Simulation summary

Q: What does r2SCAN+rVV10 give for polar orthorhombic (Pca21) ZrO2 with Ca on 3.12% of the cation sites and compensating vacancies on 1.56% of the O sites ((001) layer biaxially strained by +2%, one Zr31CaO63 quasirandom cell, no configurational averaging)?
A: The volume per cation is 35.03 Å³, the mean displacement of the anions along the polar axis from the cubic fluorite positions is 0.252 angstrom and the mean in-plane stress (tensile positive) is 7.7 GPa.

Task: estimate the r2SCAN+rVV10 result for polar orthorhombic (Pca21) ZrO2 with Gd on 6.25% of the cation sites and compensating vacancies on 1.56% of the O sites ((001) layer under equibiaxial strain of +2%, one Zr30Gd2O63 special quasi-random cell, domain-wall-free switching with interchange of spacer and polar sublayers) (remark: 4f levels left out).
Answer: volume per cation at the transition state 35.52 Å³ and theoretical E_gap (at the transition state) 4.1 eV

Q: What does r2SCAN+rVV10 give for wurtzite-type AlN with indium substituted on 8.33% of the cation sites ((0001) epitaxial film, 0% biaxial strain, alloy modeled by one Al44In4N48 SQS, polarization reversal of 48 formula units along the lowest path found without constraints)?
A: The volume per cation at the transition state is 21.84 Å³, the c/a ratio at the transition state is 1.632 and the theoretical E_gap (at the transition state) is 3.7 eV.

Task: estimate the r2SCAN+rVV10 result for tetragonal (P42/nmc) Hf0.5Zr0.5O2 with Y on 6.25% of the cation sites and compensating vacancies on 1.56% of the O sites (clamped to the polar phase's (111) plane at +3% biaxial strain, in its own lowest orientation, one quasi-random Hf15Zr15Y2O63 cell) (remark: the tetragonal cell is distorted, and is tetragonal only on average).
Answer: volume per cation 34.49 Å³ and mean in-plane stress (tensile positive) 4.4 GPa